Computed values

[r2SCAN+U] CdCoF6 [R-3]: elastic constant (C15) = 14.2 GPa
[DFT (r2SCAN)] Mo4Fe3 [P6/mmm]: elastic constant (C11) = 341 GPa, elastic constant (C12) = 217 GPa, elastic constant (C13) = 108 GPa, elastic constant (C33) = 411 GPa, elastic constant (C44) = 78.8 GPa
[DFT (r2SCAN)] Mn5Fe5Ga2 [C2/m]: elastic constant (C44) = 105 GPa, elastic constant (C55) = 100 GPa, elastic constant (C66) = 80.6 GPa, elastic constant (C15) = -5.4 GPa, elastic constant (C25) = 3.4 GPa, elastic constant (C35) = -6.5 GPa
[r2SCAN+rVV10] Cu2MgSiTe3S [Cm]: elastic constant (C11) = 103 GPa, elastic constant (C12) = 33.9 GPa, elastic constant (C13) = 51.8 GPa, elastic constant (C22) = 97.5 GPa, elastic constant (C23) = 47.5 GPa, elastic constant (C33) = 76.1 GPa
[DFT (r2SCAN)] Ca2Pt2AlSn3 [Cm]: elastic constant (C46) = -0.4 GPa
[DFT (r2SCAN)] HfTi4N [C2/c]: elastic constant (C44) = 93.2 GPa, elastic constant (C55) = 81.0 GPa, elastic constant (C66) = 63.8 GPa, elastic constant (C15) = -3.4 GPa, elastic constant (C25) = 11.3 GPa, elastic constant (C35) = -16.8 GPa
[DFT (r2SCAN)] LaPd8Al4 [I4/mmm]: elastic constant (C11) = 229 GPa, elastic constant (C12) = 124 GPa, elastic constant (C13) = 92.9 GPa, elastic constant (C33) = 219 GPa, elastic constant (C44) = 36.4 GPa, elastic constant (C66) = 62.7 GPa
[DFT (r2SCAN)] ThCN [C2/m]: elastic constant (C11) = 219 GPa, elastic constant (C12) = 112 GPa, elastic constant (C13) = 82.8 GPa, elastic constant (C22) = 215 GPa, elastic constant (C23) = 56.5 GPa, elastic constant (C33) = 147 GPa
[DFT (r2SCAN)] Hf3MnRu2 [P4/mmm]: elastic constant (C11) = 328 GPa, elastic constant (C12) = 82.9 GPa, elastic constant (C13) = 80.2 GPa, elastic constant (C33) = 289 GPa, elastic constant (C44) = 82.4 GPa, elastic constant (C66) = 82.3 GPa
[DFT (r2SCAN)] Ca3Rh [P63/m]: elastic constant (C11) = 34.1 GPa, elastic constant (C12) = 15.8 GPa, elastic constant (C13) = 27.6 GPa, elastic constant (C33) = 55.1 GPa, elastic constant (C44) = 26.1 GPa
[DFT (r2SCAN)] β-tungsten monoboride [Cmcm]: elastic constant (C44) = 220 GPa, elastic constant (C55) = 260 GPa, elastic constant (C66) = 247 GPa
[r2SCAN+U] Ca2Ni3O8 [C2/m]: elastic constant (C44) = 81.9 GPa, elastic constant (C55) = 75.9 GPa, elastic constant (C66) = 29.9 GPa, elastic constant (C15) = -1.9 GPa, elastic constant (C25) = -0.1 GPa, elastic constant (C35) = -9.4 GPa